| Formula | Space group | System | Theory | Remark | Result |
|---|---|---|---|---|---|
| a-InGaZnO4 (low density, 4.75 g/cc) | - | O atom (bonded to 2 In and 2 Ga at 1.99 to 2.27 Å), defect-free, melt-quenched sample 5 | r2SCAN | such values missed their lab check; a learned potential made the glass | ¹⁷O NMR quadrupolar coupling parameter C_Q 2.41 MHz; EFG asymmetry parameter η 0.70 |
| gaseous FeCl2(CO)2 | - | name: dicarbonyldichloroiron | B2GP-PLYP-D3(BJ)//ωB97X-D3(BJ) | not checked against measurements; spin-contaminated | vertical electron affinity (VEA) 1.34 eV; adiabatic electron affinity Eea 2.61 eV; vertical electron detachment energy of the anion 3.21 eV |
| orthorhombic Mo2C | Pbcn, no. 60 | interstitial hydrogen diffusion, tunnelling ignored, orientation not specified | r²SCAN + harmonic transition-state theory | not checked against measurements | diffusion isotope effect DD/DH (T = 100 °C) 1.45; diffusion isotope effect DD/DH (T = 400 °C) 0.95; diffusion isotope effect DD/DH (T = 800 °C) 0.81 |
| ZnF2 on W(110) | - | - | RPBE//rev-vdW-DF2 | the same calculation in rev-vdW-DF2 missed its lab check on binding energies; an adsorbate has partly split; some starts fell apart, so it may be short-lived | harmonic free energy of adsorption at 10 Pa and 200 °C -0.78 eV; harmonic free energy of adsorption at 10 Pa and 300 °C -0.56 eV; harmonic free energy of adsorption at 10 Pa and 400 °C -0.35 eV |